DFT results

- tetragonal KRuP [P4/nmm]: r2SCAN computed band gap 0.00 eV
- rhombohedral LiLu2TaO6 [R3]: r2SCANh computed band gap 5.61 eV
- hexagonal KLiWO4 [P6_3]: HSE06 computed band gap 6.19 eV
- CeU2O6 [C2/c]: r2SCAN+U computed band gap 0.00 eV